Computed values

According to HSEsol, RbTlCl2 (space group Pmma) has a theoretical smallest direct gap of 3.51 eV, a bandgap calculated with spin–orbit coupling (SOC) of 3.22 eV, a ρ of 4.90 g cm⁻³ and an energy relative to competing phases of 29 meV per atom.